At the GGA-PBEsol level, Cs2Rh2Se3S [Cm] shows a mean atomic volume of 23.8 Å^3/atom.
According to HSE06, AgCd2GaSe4 [I-42m] has a mean atomic volume of 27.1 Å^3/atom.
At the r2SCAN+D3(BJ) level, ordered Ga0.5Al0.5Se0.5S0.5 [P3m1] shows a mean atomic volume of 23.2 Å^3/atom.
At the r2SCAN+rVV10 level, PdCoLaP2 [P4/nmm] shows a mean atomic volume of 16.1 Å^3/atom.